Within binary-encounter-Bethe (BEB) theory on G0W0 levels//ωB97X-D3(BJ), gaseous Sb(SiMe3) (name: (trimethylsilyl)antimony) (remark: not checked against measurements) is found to have an electron energy at the peak of the ionization cross section of 60 eV. gaseous SiHMeCl (name: chlorohydrido(methyl)silicon) was studied in binary-encounter-Bethe (BEB) theory on G0W0 levels//ωB97X-D3(BJ) (remark: not checked against measurements), where its electron energy at the peak of the ionization cross section equals 64 eV. Within binary-encounter-Bethe (BEB) theory on G0W0 levels//ωB97X-D3(BJ), gaseous AlH(SiH3) (name: hydrido(silyl)aluminium) (remark: not checked against measurements) is found to have an electron energy at the peak of the ionization cross section of 51 eV. gaseous In(SiMe3)Cl2 (name: dichloro(trimethylsilyl)indium) was studied in binary-encounter-Bethe (BEB) theory on G0W0 levels//ωB97X-D3(BJ) (remark: not checked against measurements), where its electron energy at the peak of the ionization cross section equals 69 eV. gaseous ZnMeBr (name: bromo(methyl)zinc) was studied in binary-encounter-Bethe (BEB) theory on G0W0 levels//ωB97X-D3(BJ) (remark: not checked against measurements), where its electron energy at the peak of the ionization cross section equals 71 eV.